Computed values

| Compound | Symmetry | Case | Method | Remark | Result |
|---|---|---|---|---|---|
| gas-phase dissociation NbF5(PMe3) → NbF5 + PMe3 | - | - | PBE0-D3(BJ)//ωB97X-D3(BJ) | not checked against measurements | bond dissociation energy at 0 K 1.18 eV |
| the reaction Rh(Me-amd)(CO)2* → Rh(Me-amd)(CO)* + CO* on Rh(111) precovered with 23.5 B per nm² | - | 1.57 nm² cell, Me-amd: N,N'-dimethylacetamidinate | harmonic transition-state theory on RPBE//rev-vdW-DF2 | the surface itself rearranges; an adsorbed state may be short-lived; the layer has a lower arrangement that the search missed; the search may have missed a lower arrangement of the layer; may be too fast, as any rise to the separated fragments isn't counted | log10 of the forward rate constant in s⁻¹ (200 °C) 6.0; log10 of the forward rate constant in s⁻¹ (300 °C) 7.8; log10 of the forward rate constant in s⁻¹ (400 °C) 9.1 |
| Mo(PhMe) adsorbed on Mo(110) precovered with 9.1 O per nm² | - | 1.75 nm² cell | rev-vdW-DF2 | this method missed its lab check on clean surfaces | formation energy (against Mo(s), CH4(g) and H2(g)) 6.09 eV |
| (101)-oriented alpha-cristobalite SiO2 with a silanol number of 4.9 OH/nm2 (all single silanols) | - | reaction Al-O-H* + Zr(NMe2)4 → Al-O-Zr(NMe2)3* + HNMe2 (next cycle's ligand exchange; following O-H* + AlMe3 → O-AlMe2* + CH4 and then O-AlMe2* + H2O → O-AlMe(OH)* + CH4 and then O-AlMe(OH)* + H2O → O-Al(OH)2* + CH4; the grafted Al is bonded to one O and one OH of the surface), simulation cell of area 1.63 nm² | RPBE//r2SCAN+rVV10 | not checked against measurements; includes a rearrangement of the surface; the starting surface has a lower form | adsorption energy before reaction (negative if bound) -0.55 eV |
| aqueous-phase scission of the silicon–germanium bond in Si(GeH3)(OH)2-GeH3 (a molecular model for SiGe) by the OH⁻ ion | - | associative attack at 1 molar etchant, with 6 more water molecules included explicitly | LC-ωPBE-D3(BJ)/SMD//B3LYP-D4 | this method missed its lab check | Gibbs energy of the reactant complex relative to the separated reactants (25 °C) -21.3 kJ/mol; Gibbs energy of the first transition state relative to the separated reactants (Si-O forms and H transfer, 25 °C) 35.4 kJ/mol; Gibbs energy of the first intermediate relative to the separated reactants (adduct, 25 °C) 13.7 kJ/mol; Gibbs energy of the second transition state relative to the separated reactants (Si-Ge breaks, 25 °C) 19.1 kJ/mol; Gibbs energy of the second intermediate relative to the separated reactants (with the bond broken and a new group on the center, 25 °C) -17.6 kJ/mol; Gibbs energy of the third transition state relative to the separated reactants (H transfer, 25 °C) -13.8 kJ/mol |
| a-InGaO (In:Ga = 3:1) | - | O atom (bonded to 3 In and 1 Ga; 3.16 Å from the defect) at an O vacancy with one H 3.2 Å away (charge -1; as H on metal; the missing O was bonded to 4 In; the metals nearest to the vacant site are In at 1.8 Å, In at 1.8 Å, In at 2.4 Å, In at 3.8 Å and In at 3.8 Å) | r2SCAN | such values missed their lab check; a learned potential made the glass; metals trap two of the electrons, and in HSE06 such forms are almost never as stable as charge +1 | quadrupole coupling C_Q of ¹⁷O 2.21 MHz; field-gradient asymmetry η 0.46 |
| host oxygen atom close to the Si4O5N2/Si(001) interface | - | 0.2 Å into the Si from interface 1, total charge +1, reaction: H in a bond of the channel → H on the interface's O | r2SCAN + transition-state theory with a kT/h prefactor | one path at one site in one model; an end point may not be fully relaxed; more than one step, with one saddle converged; not checked against measurements | log10 of the zero-point-corrected reverse rate per second (at 125 °C) 1.8; log10 of the zero-point-corrected reverse rate per second (at 400 °C) 6.6 |
| InAs | F-43m, no. 216 | uniaxial strain ⊥ (110), zero transverse strain | r2SCAN | - | volume change (at 1.2% tensile strain) 1.2 %; volume change (at 3% tensile strain) 3.0 %; volume change (at 6% tensile strain) 6.0 %; volume change (at 9% tensile strain) 9.0 %; volume change (at 12% tensile strain) 12.0 %; volume change (at 15% tensile strain) 15.0 % |
| amorphous In-Zn oxide (In:Zn = 1:2) | - | Zn atom (with a share of the trapped electrons; neighbours O at 1.92, 2.03 and 2.09 Å; nearest metal Zn at 2.58 Å; 1.6 Å from the defect) at an O vacancy (charge 0; the missing O was bonded to 3 In and 2 Zn; nearest metals Zn at 1.6 Å, In at 1.9 Å, In at 2.4 Å, Zn at 2.4 Å and In at 2.7 Å) | r2SCAN ΔSCF | not checked against measurements; a learned potential made the glass; includes a lasting rearrangement of the glass | core-level Zn 2p binding-energy shift (relative to its element's mean in the defect-free film) -0.20 eV |
| monoclinic ZrO2 | P21/c, no. 14 | Pd_Zr defect, q = -3, S = 1/2, approximately C1 symmetry | PBEsol on HSE06 geometries | - | net spin on all the O atoms 0.28 electrons; net spin on all the Pd atoms 0.66 electrons; net spin on all the Zr atoms 0.06 electrons |
| Cu/Cu(2 ML)/W(110) (single adatom, pseudomorphic film) | - | - | r2SCAN+rVV10 | the adatom is partly embedded, or the surface buckles under it; the added element's arrangement is assumed | distance to the nearest Cu atom (at its lowest site) 2.35 Å; height above the clean surface's outermost atom (at its lowest site) -0.05 Å; Bader charge (at its lowest site) -0.06 e; magnitude of its Hirshfeld spin moment (at its lowest site) 0.00 μB |
| gas-phase formation of Ti(CH3)3Cl and Al(CH3)2Cl from Ti(CH3)2Cl2 and Al(CH3)3 via ligand exchange | - | - | CCSD(T)//ωB97X-D3(BJ) | not checked against measurements | reaction enthalpy at 298 K 21.9 kJ/mol |
| PbZrO3 | Pbam | Mo on Zr's site | r2SCAN | this charge state isn't settled | Bader charge of the Mo atom (defect charge -4) 1.74 e |
| monoclinic HfO2 | - | C_O–Ti_Hf complex, charge -1, spin 1/2, on the O site with 4 Hf at a mean 2.20 Å, about C1 symmetry, nucleus: Hf with 6 O at 2.03 to 2.26 Å and 1 C at 2.34 Å, 2.34 Å from the atom with the most spin | HSE06 | this charge is never the stable one | net spin on the atom (in its Voronoi cell) 0.078 electrons; net s spin on the atom (in its PAW sphere) 0.003 electrons; net p spin on the atom (in its PAW sphere) 0.008 electrons; net d spin on the atom (in its PAW sphere) 0.058 electrons |
| acid hydrolysis of the Si–O bond in the SiO2 cluster model SiF3-OSi(OH)3 by aqueous H3O⁺ | - | with 1 more explicit water and 1 M etchant, adduct-forming associative path | ωB97M-V/SMD//B3LYP-D4 | this method missed its lab check; with so few waters the separated reactants lie too high, so the etchant seems too reactive | electronic energy of the reactant complex relative to the separated reactants -29.5 kJ/mol; electronic energy of the first transition state relative to the separated reactants (Si-O forms) -0.5 kJ/mol; electronic energy of the first intermediate relative to the separated reactants (adduct) -12.7 kJ/mol; electronic energy of the second transition state relative to the separated reactants (2 H transfers) 43.5 kJ/mol; electronic energy of the second intermediate relative to the separated reactants (adduct) 5.9 kJ/mol; electronic energy of the third transition state relative to the separated reactants (Si-O breaks) 6.4 kJ/mol |
| MoS2 monolayer with S partially exchanged for F (1.4 × 10¹⁴ cm⁻²) | - | recoil ejection of F from the surface, PKA: F with 3 F–Mo bonds to the surface, depth from topmost atom: 0.27 Å, direction: outward normal, cell: 1.40 nm², temperature: 0 K | r2SCAN molecular dynamics | not checked against measurements; the fragment may still share charge with the slab where its flight was stopped | threshold recoil energy 4.90 eV; ratio of the threshold recoil energy to the frozen-atom removal energy 1.08 |